r2SCAN+rVV10 on rev-vdW-DF2 geometries run on bare Cu(100), ordered monolayer of the alcohol C12H26O (R-OH → RO* + ½ H2, R = dodecyl), 5.26 molecules per nm², 2 per cell (remark: this kind of calculation missed its lab check; such changes were mostly too negative) finished: change in work function after coating (Δφ) = -1.22 eV
BEEF-vdW on rev-vdW-DF2 geometries run on bare Ta(110) surface, ordered monolayer of the thiol C11H25NS (R-SH → RS* + ½ H2, R = 11-aminoundecyl), 5.21 molecules/nm², 2 per cell (remark: this kind of calculation missed its lab check; such changes were mostly too negative) finished: change in work function after coating (Δφ) = -2.04 eV
BEEF-vdW on rev-vdW-DF2 geometries run on TiO2(101) (anatase, clean surface), ordered monolayer of the thiol C6HF5S (R-SH → RS* + H*, R = pentafluorophenyl, H* on a surface anion), 2.58 molecules/nm², 1 per cell (remark: this kind of calculation missed its lab check; such changes were mostly too negative) finished: WF shift vs. uncoated substrate (flat-band vacuum-level step) = 0.42 eV
BEEF-vdW on rev-vdW-DF2 geometries run on bare tetragonal SrTiO3(001), SrO-ended, ordered monolayer of the phosphonic acid C8H19O3P (R-PO(OH)2 → RPO3H* + H*, R = octyl, H* on a surface anion), 4.95 molecules/nm², 3 per cell (remark: this kind of calculation missed its lab check; such changes were mostly too negative) finished: WF shift vs. uncoated substrate (flat-band vacuum-level step) = 1.88 eV